Calculated properties

We ran harmonic transition-state theory on rev-vdW-DF2 on the reaction CCCCC* → CCCC* + C* on Mo(110) (remark: this method missed its lab check on barriers) and found that its log10 of the forward rate constant in s⁻¹ (200 °C) is 4.9, its log10 of the forward rate constant in s⁻¹ (300 °C) is 6.4, its log10 of the forward rate constant in s⁻¹ (400 °C) is 7.4 and its log10 of the backward rate constant in s⁻¹ (300 °C, per site at unit coverages) is -0.1.
When an O atom (bonded to 2 In, 1 Ga and 1 Zn at 1.85 to 2.43 Å) in amorphous InGaZnO4 (a-InGaZnO4) (quenched, defect-free, sample ID 6) is calculated with LAK on r2SCAN geometries (remark: such values missed their lab check; a learned potential made the glass), the quadrupole coupling C_Q of ¹⁷O is 2.60 MHz.
When a rhenium-on-zirconium substitution (Re_Zr) in orthorhombic zirconium(IV) oxide (ZrO2) in Pca21, #29 is calculated with r2SCAN with HSE06 band edges (remark: spin-orbit coupling matters here, and is left out; less sure for a partly filled d or f shell; the host's gap may be too narrow), the transition level above valence band (0/-1) is 4.17 eV and the transition level below conduction band (0/-1) is 1.33 eV.
When Y–Ga co-doped polar o-phase ZrO2 (Pca2_1) with Y on 6.25% and Ga on 6.25% of cation sites, compensated by vacancies on 3.12% of O sites (σ = 0, single SQS configuration, Zr28Y2Ga2O62) is calculated with r2SCAN+rVV10, the mean Bader charge of Y is 2.26 e, the mean Bader charge of Zr is 2.68 e, the mean Bader charge of Ga is 2.00 e and the mean Bader charge of O is -1.35 e.
When S on Si's site at the quadruple Shockley stacking fault (4,4) on (0001) in SiC in P63mc (4H polytype, Zhdanov numbers counted towards the Si face, charge 0, relative to its cubic site in the bulk) is calculated with HSE06 on r2SCAN geometries (VASP) (remark: not checked against measurements; a lower structure may be missing), the site energy (0.9 Å from the fault's middle towards the anion face, in hexagonal stacking) is 0.017 eV, the site energy (1.6 Å from the fault's middle towards the cation face, in cubic stacking) is -0.039 eV and the site energy (3.5 Å from the fault's middle towards the anion face, in cubic stacking) is -0.085 eV.
When the gas-phase reaction SiMe3(OMe) + HF → SiMe2F(OMe) + CH4 is calculated with r2SCAN-D4//PBE0-D3(BJ), the reaction enthalpy at 298 K is -165.3 kJ/mol.
When a tungsten-on-barium substitution (W_Ba) in tetragonal perovskite barium metatitanate is calculated with r2SCAN meta-GGA (remark: the perfect host is probably unstable at 0 K), the distance from the W atom to its nearest neighbour, O (charge +4) is 1.84 Å, the displacement of the W atom from the lattice site (charge +4) is 1.02 Å, the distance from the W atom to its nearest neighbour, O (charge +3) is 1.82 Å, the displacement of the W atom from the lattice site (charge +3) is 1.04 Å, the distance from the W atom to its nearest neighbour, O (charge +2) is 1.98 Å and the displacement of the W atom from the lattice site (charge +2) is 0.98 Å.
We ran r2SCAN+rVV10 on dicobalt hexacarbonyl tert-butylacetylene adsorbed on Si(100)-(2×1), with one OH and one H on each dimer, and every OH on the same side of the row (molecular adsorption, coverage 0.42 nm⁻²) (remark: not checked against measurements) and found that its adsorption energy (negative if bound) is -0.77 eV.
We ran r2SCAN+rVV10//rev-vdW-DF2 on Ru(PF3)* dissociation into Ru* and PF3* on P-precovered Ru(0001) (5.9 P/nm²) (slab cell with a surface area of 1.02 nm²) (remark: the same calculation in rev-vdW-DF2 missed its lab check on clean surfaces' barriers; the surface itself rearranges; an adsorbed state may be short-lived; the barrier may be too low, as DFT didn't follow the whole path) and found that its reverse activation barrier from the separately adsorbed products is 1.52 eV.
We ran r2SCAN+rVV10//rev-vdW-DF2 on CF_ad → Cad + F_ad on the (111) surface of Ir (remark: the same calculation in rev-vdW-DF2 missed its lab check) and found that its activation barrier from the adsorbed reactant is 1.59 eV.
When the gas-phase reaction NbF → Nb + F is calculated with a collision-limit estimate on r2SCAN-D4//PBE0-D3(BJ) (remark: not checked against measurements; spin-orbit coupling is treated only roughly), the log10 of an upper bound on the high-pressure rate constant in s⁻¹ (200 °C) is -46.9, the log10 of an upper bound on the high-pressure rate constant in s⁻¹ (300 °C) is -36.0 and the log10 of an upper bound on the high-pressure rate constant in s⁻¹ (400 °C) is -28.4.
When atomic carbon overlayer on the cobalt (0001) surface (slab cell with a surface area of 0.85 nm²) is calculated with r2SCAN+rVV10//rev-vdW-DF2 (remark: not checked against measurements; the surface itself rearranges; its magnetic state may differ from rev-vdW-DF2's; may be far too high, as forms that rebuild the surface were set aside), the mean formation energy per adsorbate (11.8 per nm², against CH4(g) and H2(g)) is 2.13 eV and the mean formation energy per adsorbate (14.1 per nm², against CH4(g) and H2(g)) is 2.17 eV.